First-principles data

- monoclinic HfO2 in P21/c, interstitial H next to interstitial N, net spin 0 μB at charge +2 and 1 μB at charge +1, in a metastable form at charge +1: HSE06 (remark: one charge is never the lowest (negative U); such energies were too low in their lab check) Franck-Condon photoionization energy for electron release from charge +1 1.81 eV
- V_O+NH near the interface of amorphous HfO2 on amorphous In2O3, 1.3 Å into the amorphous In2O3 from interface 1: HSE06 (remark: one site in one model; a nearby site is lower; a lower state of another sort isn't counted; a lower structure may be missing; its depth differs with its charge; not checked against measurements) NH binding energy (positive = bound) vs. the free radical, charge state +2 before and after 1.29 eV
- the gas-phase dissociation AlCl2(NHtBu)⁻ → AlCl2 + NHtBu⁻: ωB97M-V//ωB97X-D3(BJ) (remark: not checked against measurements) E_diss at 0 K 4.21 eV
- amorphous SiO2 with 4.1 OH/nm², band of the N-C stretch of CH2 bonded to C and N (mixed with the N-C stretch of CH3 bonded to N; skeletal bend at Hf bonded to two N and two O; 2 modes per cell) at the reacting site after the step O-H* + O-Hf(NEtMe)3* → (O)2Hf(NEtMe)2* + HNEtMe (earlier: Hf(NEtMe)4 binds at O-H and loses NEtMe as HNEtMe), 1.5 nm² cell: r²SCAN+rVV10 (remark: such values missed their lab check in r2SCAN+rVV10; one small patch, and a learned potential made the glass; the product may have lower forms) intensity-weighted band center in the harmonic approximation 1170 cm-1
- gallium zinc oxide (amorphous, 1 Ga per 1 Zn), H on metal at an O vacancy holding one H (charge -1; with two electrons trapped on metals): HSE06 on r²SCAN geometries (remark: such values missed their lab check, which had only other elements; a learned potential made the glass; most sites are probably less stable than at charge +1) ²H C_Q magnitude (mean of 6 sites) 0.070 MHz, lowest absolute value of C_Q(²H) across 6 sites 0.050 MHz, ²H quadrupole coupling e²qQ/h (C_Q), largest magnitude among 6 sites 0.092 MHz, SD (1σ) of abs(C_Q) for ²H over 6 sites 0.015 MHz
- amorphous Ga2O3 (a-Ga2O3), Ga atom (bonded to 4 O; to 5 O without the defect; 3.93 Å from the defect) at an O vacancy (charge 0; the missing O was bonded to 3 Ga; nearest metals Ga at 1.6 Å, Ga at 1.6 Å, Ga at 1.9 Å, Ga at 3.4 Å and Ga at 3.5 Å): LAK on r²SCAN geometries (remark: such values missed their lab check; a learned potential made the glass) ⁷¹Ga C_Q -6.9 MHz
- cubic ruthenium monoaluminide (RuAl) in #221, freestanding 1.9 nm (110) film, 9 atomic layers, with 7.9 H atoms/nm² adsorbed in an ordered layer on the top face, 300 K, current along [001]: RPBE on rescaled r²SCAN geometries (remark: not checked against measurements; a slightly lower magnetic state may exist) ballistic conductance normalised to width 27.4 G₀/nm, conductance per unit cross-section in the ballistic limit 1.10 ×10¹⁵ S/m², specific ballistic conductance (G/A) divided by its bulk value 0.889, conductivity ratio σ/σ_bulk assuming equal, constant relaxation times 0.690
- Li + Ca system (two neutral atoms in free space), lowest electronic state found: scalar-relativistic r²SCAN ΔE from the lowest to the next-lowest electronic configuration found at R = 2.8 Å 0.25 eV, ΔE from the lowest to the next-lowest electronic configuration found at R = 3 Å 0.41 eV
- unimolecular decomposition of the free SbFCl2 cation to F + SbCl2⁺: ωB97M-V//ωB97X-D3(BJ) (remark: not checked against measurements) E_diss at 0 K 2.20 eV
- O vacancy in the vicinity of the a-InGaZnO4/a-SiO2 interface, 0.8 Å into the amorphous InGaZnO4 from interface 1, total charge +1, reaction: H in the O vacancy → the vacancy + H on a nearby anion: HISS (remark: one path at one site in one model; not checked against measurements) forward activation energy 2.42 eV, reverse barrier 0.22 eV, EFS − EIS 2.21 eV
- germanium dangling bond back-bonded to three germanium atoms near the interface of GeO2 with Ge(001), 0.9 Å into the Ge from interface 1, total charge 0, reaction: Ge• + HF → Ge-F + H: HSE06 + transition-state theory with a kT/h prefactor (remark: one path at one site in one model; a route with other bond changes is lower; more than one step, with one saddle converged; not checked against measurements) log10 of the zero-point-energy-corrected forward reaction frequency in Hz (s⁻¹) at 125 °C -7.5, log10 of the zero-point-energy-corrected forward reaction frequency in Hz (s⁻¹) at 400 °C 1.0
- amorphous TiO2 with 4.1 OH per nm², bis(ethylcyclopentadienyl)ruthenium adsorbed on a full inhibitor layer of (dimethylamino)trimethylsilane (bound by SiMe3(NMe2) + H* → SiC3H9* + C2H7N; 3.4 per nm²), 1.46 nm² cell: optB88-vdW//r²SCAN+rVV10 (remark: not checked against measurements; one patch of a glass that a learned potential made) adsorption energy of the intact molecule, negative when bound -0.97 eV
- clean TiN(100) surface, full inhibitor layer of chlorotrimethylsilane (bound by SiMe3Cl → SiC3H9* + Cl*), 1.78 nm² cell, 2.2 molecules per nm²: r²SCAN+rVV10 (remark: its electronic state is in doubt) average Si-Ti distance in the surface bonds 2.66 angstrom, mean qB of the largest adsorbed fragment of each molecule -0.25 e, change in cell dipole moment relative to the uninhibited surface, positive with the positive end outward -1.74 e Å
- amorphous In-Ga-Zn oxide (In:Ga:Zn = 3:1:2), O atom (bonded to 2 In and 2 Zn at 1.98 to 2.21 Å) (the lower in coupling of 2 such), defect-free, quenched sample 2: r²SCAN (remark: such values missed their lab check; a learned potential made the glass) ¹⁷O NMR quadrupolar coupling parameter C_Q -1.69 MHz, asymmetry parameter of the nuclear quadrupole interaction 0.70
- overlayer of NH on Si-terminated C54-phase TiSi2(111), 1.36 nm² cell: optB88-vdW//rev-vdW-DF2 (remark: not checked against measurements; lies above a mixture of thinner and denser layers in rev-vdW-DF2) E_form per adsorbate (mean, 6.6 nm⁻², reference states NH3(g), H2(g)) -0.55 eV
- orthorhombic CdPt2Sr2 in #71, r2SCAN structure, axes a < b < c: r²SCAN Sharvin conductance per unit area through the (001) plane 0.315 ×10¹⁵ S/m², Sharvin conductance per unit area through the (100) plane 0.502 ×10¹⁵ S/m², Sharvin conductance per unit area through the (010) plane 0.493 ×10¹⁵ S/m², Sharvin conductance per unit area through the (110) plane 0.517 ×10¹⁵ S/m², Sharvin conductance per unit area through the (101) plane 0.496 ×10¹⁵ S/m², Sharvin conductance per unit area through the (011) plane 0.464 ×10¹⁵ S/m²